With r2SCAN+rVV10, we obtain for calcium copper silicide (CaCuSi) (P6_3/mmc) an energy of formation of -0.42 eV/atom.

Calculations on sodalite-type tetracalcium trialuminate (gap: G0W0) with the Bethe-Salpeter equation (on r2SCAN's bands) yield a binding energy of the lowest singlet exciton by the Bethe-Salpeter equation of 1.153 eV, a height of the first bright exciton above the lowest singlet of 0.000 meV, a separation of the lowest singlet from the first that isn't dark of 0.000 meV, a total oscillator strength of the first bright exciton of 0.76 per nm³, a best-polarised oscillator strength of the first bright exciton of 0.8 per nm³ and a height of the lowest singlet exciton above the lowest triplet of 212.9 meV.

Calculations on intermetallic LuCd2 (P6/mmm) with r2SCAN+rVV10, for the best-conducting or the mean polarisation yield an energy of the lowest plasmon for the best-conducting or the mean polarisation of 5.30 eV.

Calculations on hafnium zirconium boride (HfZrB2) (Amm2) with DFT-r2SCAN yield a density of 9.13 g/cm³, a cohesive energy of 6.86 eV/atom and a states at Fermi level of 0.55 per eV per atom.